Computed values

Crystal & System & Method & d$_{min}$(Si_ads···O_surf), nonbonded [Å] & Largest change in d(Si–Cl) from the free to the adsorbed molecule [Å] & Largest change in d(Si–H) from the free to the adsorbed molecule [Å] \\
\hline
SiH$_3$Cl adsorbed on silanol-terminated α-quartz SiO$_2$(0001), 9.7 geminal Si–OH nm⁻² & intact molecule, surface coverage 0.70 nm^-2 & r2SCAN+rVV10 & 3.16 & 0.011 & -0.001 \\